First-principles data

We ran r2SCAN+rVV10 on a tetragonal PbTiO3(001) thin film (space group P4mm) with platinum (001) top and bottom electrodes shorted together (17 cation planes thick, ending in PbO, at -1% biaxial strain, fcc Pt strained to fit the film, abrupt single-domain model) (remark: not checked against measurements) and found that its fraction of the bulk out-of-plane polarization retained at the center of the film is 96 %.

We ran HSE06 on r2SCAN geometries on an O atom (neighbours Zn at 1.88 Å (which has 4 O), Zn at 1.94 Å (4 O), Zn at 2.00 Å (4 O), In at 2.20 Å (6 O); 2.39 Å from the defect) at interstitial H (charge 0; as H on metal; nearest metals Zn at 1.7 Å, In at 2.3 Å, In at 2.5 Å, In at 3.1 Å and Zn at 3.2 Å) in non-crystalline In–Ga–Zn oxide with [In]:[Ga]:[Zn] = 5:1:6 (remark: a learned potential made the glass; the structure isn't a minimum in HSE06; this form is never the stable one in HSE06) and found that its ¹⁷O isotropic hfcc is -29.3 MHz, its ¹⁷O hyperfine principal value (smallest in magnitude) is -10.9 MHz, its intermediate-magnitude principal value of the ¹⁷O hyperfine tensor is -11.0 MHz and its principal ¹⁷O hyperfine coupling constant of largest magnitude is -65.9 MHz.

We ran rev-vdW-DF2 on an ordered monolayer of the thiol C7H8S (R-SH → RS* + H*, R = benzyl, H* on a surface anion) on bare (111)-oriented Cu2O surface (4.84 molecules per nm², 3 per cell) (remark: this kind of calculation missed its lab check; such changes were mostly too negative; a non-stoichiometric surface may be more stable; the molecules pull a cation off the surface, and may etch it) and found that its work function change upon coating (vacuum level shift, no band bending) is -1.53 eV.

When a B interstitial (B(i)) in magnesium monoxide (in the lowest form on its migration path) is calculated with HSE06 (remark: not checked against measurements), the defect relaxation volume in charge state -1 at E_F = E_VBM is 25.0 Å³ and the V_rel (q = -1, E_F = CBM) is 14.6 Å³.

We ran HSE06 on an O vacancy (VO) in θ-aluminum(III) oxide (charge -1, spin 1/2, on the O site with 3 Al at a mean 1.79 Å, about Cs symmetry, nucleus: O with 3 Al at 1.75 to 1.90 Å, 1.9 Å from the atom with the most spin, mean of 2 alike) and found that its smallest-magnitude principal value of the ¹⁷O hyperfine tensor is -37.4 MHz, its intermediate-magnitude principal value of the ¹⁷O hyperfine tensor is -37.5 MHz, its ¹⁷O principal hyperfine coupling constant (largest in magnitude) is -48.2 MHz and its core-polarisation term of the isotropic ¹⁷O HFCC is 2.06 MHz.

We ran PBEsol on a single Mo adatom on Ru(0001) under 1.5% of biaxial tension (remark: not checked against measurements) and found that its hopping barrier along the easiest diffusion direction is 0.580 eV.

We ran ωB97M-V//r2SCAN+rVV10 on SiH2Cl2 adsorbed on bare α-MoO3(010) (coverage 0.77 per nm², intact) (remark: not checked against measurements; at best metastable, as a reacted form is lower in r2SCAN+rVV10) and found that its E_ad (negative values indicate attraction to the surface) is -0.32 eV.

When the aqueous cleavage of the Si-Si bond of SiH3-SiH3 (a cluster model of silicon) by water (helped by NH3) (3 further explicit waters, etchant at 1 mol/L, associative path) is calculated with LC-ωPBE-D3(BJ)/SMD//B3LYP-D4 (remark: this method missed its lab check), the relative Gibbs energy of the pre-reactive complex (25 °C, separated reactants as zero) is 27.8 kJ/mol, the Gibbs free energy of the first transition state (Si-O bond formation and H transfer) relative to the separated reactants at 25 °C is 75.9 kJ/mol, the Gibbs free energy at 25 °C of adduct intermediate Int1 referenced to the infinitely separated reactants is 71.0 kJ/mol, the free energy of the Si–Si cleavage transition state TS2 at 25 °C relative to the reactants at infinite separation is 93.8 kJ/mol, the ΔG(IM2) relative to isolated reactants (bond cleaved, new group on central atom, T = 25 °C) is 77.9 kJ/mol and the G(TS3, H transfer) − G(isolated reactants) at 25 °C is 75.1 kJ/mol.

We ran r2SCAN molecular dynamics on a struck Si lattice atom in elemental silicon in Fd-3m, No. 227 (bonded to 4 Si, 144-atom cell at 0 K, kicked along [-1 0.19 0], 47° from pointing at a bonded neighbour, on a line that passes 1.5 Å from the Si atom 4.3 Å ahead) (remark: not checked against measurements; may be too low, as the damage wasn't relaxed; from the kinematics of one head-on collision with a free atom) and found that its kinematic threshold energy E_th of incident H ions for any lasting lattice damage is 161 eV, its kinematic threshold energy E_th of incident He ions for any lasting lattice damage is 49.5 eV, its kinematic threshold energy E_th of incident B ions for any lasting lattice damage is 26.9 eV, its kinematic threshold energy E_th of incident F ions for any lasting lattice damage is 22.4 eV, its kinematic threshold energy E_th of incident Ar ions for any lasting lattice damage is 22.3 eV and its kinematic threshold energy E_th of incident As ions for any lasting lattice damage is 27.2 eV.

We ran B2GP-PLYP-D3(BJ)//ωB97X-D3(BJ) on dissociative electron ionisation of an isolated NiCl2(C2H4) molecule into NiCl2⁺, neutral C2H4 and 2 outgoing electrons (remark: not checked against measurements; a ground state's spin is unsure) and found that its 0 K thermochemical threshold energy is 12.05 eV.

When CaCu5-type LaCu5 (averaged over orientations, single crystal with fully diffuse surfaces) is calculated with RPBE + a Boltzmann size-effect model (remark: not checked against measurements; its bulk resistivity comes from a calculation that missed its lab check), the ρ_film (5 nm, 295 K) is 41.1 μΩ·cm, the ρ_film (10 nm, 295 K) is 34.4 μΩ·cm, the ρ_film (20 nm, 295 K) is 31.1 μΩ·cm and the ρ_film (50 nm, 295 K) is 29.2 μΩ·cm.

When the reaction O-H* + MoO2Cl2 → O-MoO2Cl* + HCl at a full inhibitor layer of (dimethylamino)trimethylsilane (bound by SiMe3(NMe2) + H* → SiC3H9* + C2H7N; 2.8 per nm²), less one molecule per cell, on a-SiO2 slab with 4.1 surface OH per nm² (1.45 nm² cell, gas at 10 Pa) is calculated with transition-state theory on rev-vdW-DF2//r2SCAN+rVV10 (remark: not checked against measurements; one patch of a glass that a learned potential made; the slab has a lower form; with estimated vibrations), the log10 of the site-normalized net reaction rate in s⁻¹ at 250 °C, with competing channels neglected is -3.6, the log10 of the site-normalized net reaction rate in s⁻¹ at 400 °C, with competing channels neglected is -2.9 and the log10 of the site-normalized net reaction rate in s⁻¹ at 550 °C, with competing channels neglected is -2.3.

When the aqueous oxidation of the Si-H bond of Si(SiH3)2F-H (a cluster model of silicon) by H2O2 with HF (3 further explicit waters, etchant at 1 mol/L, its parts already together, one-step oxidation) is calculated with LC-ωPBE-D3(BJ)/SMD//B3LYP-D4 (remark: this method missed its lab check), the relative Gibbs energy of the pre-reactive complex (25 °C, separated reactants as zero) is 19.1 kJ/mol, the ΔG(separated reactants → TS) at 25 °C with Si–O/H–O forming, Si–H/O–O breaking and 4 H transferring is 120.5 kJ/mol and the relative free energy of the product complex (PC) at 25 °C, with the sum of the isolated reactants set to zero is -427.8 kJ/mol.

When F_O in a-In2O3 (at an O site originally bonded to In at 2.10 Å, In at 2.18 Å, In at 2.21 Å, In at 2.22 Å) is calculated with DD-PBE0 (remark: a learned potential made the glass; not checked against measurements; one site in one model), the energy of reaction of ½F2 with the oxygen vacancy of charge +2 to give a filled site of charge +1 (Fermi level at the bottom of the conduction band, negative if energetically favourable) is -3.39 eV.

When one Na atom on free-standing pristine monolayer 1H-MoS2, at 4% biaxial tension is calculated with rev-vdW-DF2 on r2SCAN+rVV10 geometries (remark: the same calculation in r2SCAN+rVV10 missed its lab check), the adsorption energy at the most stable site, relative to the isolated atom (positive = bound) is 1.79 eV and the E_TS (through-sheet penetration, free atom = 0) is 3.79 eV.

We ran CCSD(T)//ωB97X-D3(BJ) on gaseous BCl3(NHMe2) (name: trichloro(dimethylamine)boron) (remark: not checked against measurements; the ion is at best metastable; a dipole-bound anion wouldn't show in this basis) and found that its AEA (anion consists of loosely bound fragments) is -0.58 eV.

We ran HSE06 ΔSCF on r2SCAN geometries on P on N's site next to a vacancy of N in wurtzite GaN in P63mc (charge +1, atom: Ga with 2 N at 1.95 to 1.96 Å and 1 P at 2.22 Å, 1.7 Å from the defect) (remark: such values missed their lab check, which had only other elements) and found that its Ga 2p BE shift vs. pristine crystal is 0.39 eV.

When H2Se adsorbed on bare W(110) (coverage 0.88 per nm², intact) is calculated with vdW-DF2 (remark: at best metastable, as a reacted form is lower in r2SCAN+rVV10), the shortest adsorbate–surface Se–W distance is 2.81 Å.

We ran rev-vdW-DF2 on the band of the free O-H stretch of hydrogen-bonded OH2 bonded to Zr (3 modes per cell) on hydroxylated m-ZrO2(-111) surface (coverages in nm⁻²: terminal OH 2.3, bridging OH 2.3, H2O 2.3) (1.3 nm² cell) and found that its ⟨d⟩ of the stretching bonds is 0.979 Å.

When a Ga atom (neighbours O at 1.80, 1.83 and 1.89 Å; nearest metal Ga at 2.74 Å; 1.8 Å from the defect) with the most spin in its sphere at an O vacancy holding one H (charge 0; as H on metal; the missing O was bonded to 3 Ga; nearest metals Ga at 1.6 Å, Ga at 1.8 Å, Ga at 2.0 Å, Ga at 3.5 Å and Ga at 3.5 Å) in amorphous oxide of Ga and Zn in the atomic ratio 5:1 is calculated with HSE06 on r2SCAN geometries (remark: a learned potential made the glass; the structure isn't a minimum in HSE06; this form is never the stable one in HSE06), the site-projected s spin magnetisation (PAW sphere) is 0.079 electrons, the p component of the local spin magnetization in the PAW sphere is 0.110 electrons and the n_d↑ − n_d↓ in the atom's PAW sphere is 0.012 electrons.

When a Li interstitial (Li(i)) in baddeleyite-type hafnium(IV) oxide (charge +1, atom: O with 1 Li at 1.81 Å and 3 Hf at 2.11 to 2.16 Å, 1.8 Å from the defect) is calculated with r2SCAN ΔSCF (remark: such values missed their lab check), the O 1s XPS chemical shift vs. the equivalent site in the defect-free crystal is 0.45 eV, the O 1s core-level binding energy shift relative to the average over O sites in the perfect crystal is 0.21 eV, the initial-state O 1s binding-energy shift with respect to the corresponding site in the pristine crystal is 0.36 eV and the final-state contribution to the O 1s core-level shift relative to the same site in the perfect crystal is 0.09 eV.

We ran r²SCAN on a V_O filled by two H in amorphous In-Zn-O, In:Zn = 1:2 (mean over sites) (remark: a learned potential made the glass; not checked against measurements) and found that its energy change per H on filling the vacancy from H2 gas (negative if energy is released), charge state 0 when empty and 0 when filled, E_F = E_C is 0.33 eV and its energy change per H on filling the vacancy from H2 gas (negative if energy is released), charge state +2 when empty and 0 when filled, E_F = E_C is 0.35 eV.

We ran ωB97M-V//ωB97X-D3(BJ) on the gas-phase dissociative ionization e⁻ + AlMe2(GeH3) → AlMe(GeH3) + CH3⁺ + 2 e⁻ (remark: not checked against measurements) and found that its 0 K thermochemical threshold energy is 13.28 eV.

We ran r²SCAN on interstitial Re in Re2Al in I4/mmm (remark: a host atom left its site as it relaxed) and found that its Ω_rel (supercell size: 216 sites) is 24.9 Å³, its d_min(defect–Re) is 2.28 Å and its Bader net charge of the rhenium atom forming the defect is -2.32 e.

We ran r2SCAN+rVV10 on one Ni atom on suspended single-layer 1H-MoS2 with a pair of neighbouring V_S in the upper face (at the transition state for passing through) (remark: the top is a crossing of two electronic states) and found that its height relative to the layer mid-plane (negative below) is -0.72 Å, its Bader charge of Ni is 0.24 e, its Hirshfeld spin population of Ni, N↑ − N↓ is 0.38 Bohr magnetons, its net magnetic moment (spin) is 2 Bohr magnetons, its shortest Ni–S interatomic distance is 2.12 Å and its shortest Ni–Mo interatomic distance is 2.42 Å.

We ran transition-state theory with Eckart tunneling on PBE0-D3(BJ)//ωB97X-D3(BJ) on the gas-phase abstraction Zn(CH3)2 + CH3 → Zn(CH2)(CH3) + CH4 and found that its log10(k_∞/cm³ molecule⁻¹ s⁻¹) at 100 °C is -16.7, its log10(k_∞/cm³ molecule⁻¹ s⁻¹) at 200 °C is -15.9, its log10(k_∞/cm³ molecule⁻¹ s⁻¹) at 300 °C is -15.3 and its log10(k_∞/cm³ molecule⁻¹ s⁻¹) at 400 °C is -14.8.

When a Zn atom (bonded to 4 O; 2.40 Å from the defect) at interstitial H (charge -1; as H on metal; nearest metals Zn at 1.6 Å, Zn at 1.7 Å, Zn at 2.4 Å, Zn at 2.8 Å and Ga at 3.5 Å) in amorphous Ga-Zn oxide (Ga:Zn = 2:1) is calculated with LAK on r2SCAN geometries (remark: such values missed their lab check; a learned potential made the glass; usually not the lowest form at this charge; includes a lasting rearrangement of the glass), the ⁶⁷Zn quadrupolar coupling constant C_Q is 20.9 MHz.

We ran r²SCAN on the Cl_O defect in a-In-Zn-O (In/Zn = 1/3) (mean over sites, Fermi level at the conduction band minimum, against ½Cl2 and ½O2) (remark: a learned potential made the glass; not checked against measurements; some sites trap no further electrons) and found that its formation energy in charge state +1 is 1.15 eV.

We ran HSE06 on H at an interstitial site in amorphous In-Ga-Zn oxide (In:Ga:Zn = 3:1:2 at. ratio) (remark: a learned potential made the glass; not checked against measurements) and found that its SD over sites of the lowest one-hop proton transfer barrier to another O, charge state +1 is 0.22 eV.

When a substitutional Pt impurity at the Si site (PtSi) in zinc-blende Si0.5Ge0.5 in F-43m, No. 216 (an ordered alloy, net spin 1 μB at charge -1 and 0 μB at charge -2) is calculated with r²SCAN (remark: the same atoms are lower as another defect; the spin is unsure; one charge would lose its carrier to a band; such values missed their lab check), the relaxation energy in charge state -1, from the equilibrium geometry of charge state -2 is 0.08 eV, the S (q = -1, from the q = -2 geometry) is 7.0, the effective vibrational energy ħΩ of the charge -1 state along the -1/-2 configuration coordinate is 11 meV, the relaxation energy in charge state -2, from the equilibrium geometry of charge state -1 is 0.09 eV, the S (q = -2, from the q = -1 geometry) is 9.5 and the effective vibrational energy ħΩ of the charge -2 state along the -1/-2 configuration coordinate is 9 meV.

When the dissociative attachment of a free electron to MoO2Cl(OH) (gas phase, products MoO2(OH)⁻ and Cl) is calculated with CCSD(T)//ωB97X-D3(BJ) (remark: not checked against measurements; some of this molecule's thresholds have a large triples correction), the 0 K thermochemical threshold energy is 2.29 eV.

When tricarbonyl(trimethylenemethane)ruthenium adsorbed on a full inhibitor layer of aniline (bound by aniline + OH* → C6H6N* + H2O; 2.7 per nm²), less one molecule per cell, on a-TiO2 slab with 4.1 surface OH per nm² (1.46 nm² cell) is calculated with transition-state theory on HSE06-D3(BJ)//r2SCAN+rVV10 (remark: not checked against measurements; one patch of a glass that a learned potential made; with estimated vibrations), the Arrhenius E_a for molecular desorption at 250 °C is 0.73 eV, the log10 of the rate coefficient for molecular desorption in s⁻¹ at 150 °C is 8.8, the log10 of the rate coefficient for molecular desorption in s⁻¹ at 250 °C is 10.5 and the log10 of the rate coefficient for molecular desorption in s⁻¹ at 350 °C is 11.6.